wurtzite GaN (P63mc), Ge on N's site, charge -1 | r²SCAN | average partial charge from Bader analysis of 4 gallium atoms 2.2 Å away from the defect center: 1.25 e | Bader charge on a single Ga atom at 3.2 Å from the defect centre: 1.62 e | average partial charge from Bader analysis of 10 nitrogen atoms 3.3 Å away from the defect center: -1.61 e
β-Ga2O3, arsenic incorporated on the oxygen sublattice (As_O), charge -1, on the O site with 3 Ga at 1.84 to 1.94 Å, atom: Ga with 3 O at 1.85 to 1.87 Å and 1 As at 2.25 Å, 2.2 Å from the defect | r²SCAN | Ga Bader charge q (ground state): 1.57 e | change in Ga Bader charge relative to the perfect crystal: -0.34 e
zinc-blende GaAs (F-43m), interstitial As, charge +1, atom: Ga with 4 As at 2.45 to 2.51 Å, 4.2 Å from the defect | r²SCAN | Ga Bader charge q (ground state): 0.65 e | change in Ga Bader charge relative to the perfect crystal: -0.02 e
am-InGaZnO4 with a surface OH concentration of 6.9 per nm², surface Ga atom (bonded to 4 O, and to N of the adsorbate; 2.3 Å below the adsorbate-free surface's top heavy atom) beside intact adsorbed aniline, surface concentration Γ = 0.86 nm⁻² | r²SCAN on r²SCAN+rVV10 geometries (remark: one small patch, and a learned potential made the glass; the surface is metastable, as it has a lower form) | ground-state QTAIM charge of Ga: 1.91 e | QTAIM charge of Ga in the presence of the core hole, including the hole's charge: 2.26 e